DFT results

- Ga₃NSb₂ [I4̄m2, no. 119]: DFT-PBE DOS within ~0.2 eV of E_F 0.339 states/eV per atom
- PtCuAl3 [P3m1], +1% biaxial strain in the (0001) plane: AM05 DOS within ~0.2 eV of E_F 0.191 states/eV per atom, energy difference ΔE with respect to the unstrained lattice 2.653 meV per atom, mean in-plane stress σ_∥ (positive = tensile) 2.779 GPa
- Ag2AuNbO4 [P-6m2], on the lattice of Na2AuNbO4: DFT-PBEsol (remark: doubtful: the k-mesh, or the interpolation on it, may be too coarse) DOS within ~0.2 eV of E_F 0.170 states/eV per atom
- ZnSiSb₂ [P3m1, no. 156], +2.4% uniaxial deformation along [0001]: DFT-PBE DOS within ~0.2 eV of E_F 0.315 states/eV per atom, energy difference ΔE with respect to the unstrained lattice 4.150 meV per atom, σ_uniaxial (tensile > 0) 1.938 GPa
- Co₅Pd [Cm, no. 8], spin-paired calculation: DFT (LDA) DOS within ~0.2 eV of E_F 2.900 states/eV per atom
- HfReS₂Se₂ [P3m1, no. 156], +3% (0001) biaxial strain, out-of-plane dimension fixed: PBE+D3(BJ) DOS within ~0.2 eV of E_F 0.501 states/eV per atom, energy difference ΔE with respect to the unstrained lattice 23.46 meV per atom, mean in-plane stress σ_∥ (positive = tensile) 5.983 GPa
- Ti2ZrMoC4 [C2/m], -1% biaxial strain in the (001) plane: rSCAN DOS within ~0.2 eV of E_F 0.326 states/eV per atom
- TiPd₄AuZn₂ [R3̄m, no. 166]: DFT-PBE DOS within ~0.2 eV of E_F 0.610 states/eV per atom